First-principles data

Task: estimate the rev-vdW-DF2 result for AlCl3 on clean Ta(110) (coverage 0.81 per nm², reacted: split into Al (on Ta) and 3 × Cl (on Ta), 3 Al-Cl bonds opened) (remark: the same calculation in r2SCAN+rVV10 missed its lab check).
Answer: reactive adsorption energy (against half a free Al2Cl6 molecule) -3.77 eV

Task: estimate the r²SCAN+rVV10 result for AlMe3 adsorbed on bare Co(0001) (coverage 1.19 per nm², reacted: split into AlCH3 (on Co) and 2 × CH3 (on Co), 2 Al-C bonds opened) (remark: this method missed its lab check).
Answer: reactive adsorption energy (against half a free Al2Me6 molecule) -1.83 eV

Task: estimate the ωB97M-V//r²SCAN+rVV10 result for AlMe3 adsorbed on bare Si0.5Ge0.5(100), with buckled dimers (p(2×2)) (coverage 0.82 per nm², reacted: split into AlC2H6 (on Ge and Si) and CH3 (on Si), 1 Al-C bond opened) (remark: the same calculation in r2SCAN+rVV10 missed its lab check; one random arrangement of the alloy).
Answer: reactive adsorption energy (against half a free Al2Me6 molecule) -1.98 eV

Task: estimate the rev-vdW-DF2//r²SCAN+rVV10 result for AlMe3 adsorbed on bare Si(100), with buckled dimers (p(2×2)) (coverage 0.85 per nm², reacted: split into AlC2H6 (on Si) and CH3 (on Si), 1 Al-C bond opened) (remark: the same calculation in r2SCAN+rVV10 missed its lab check).
Answer: reactive adsorption energy (against half a free Al2Me6 molecule) -2.14 eV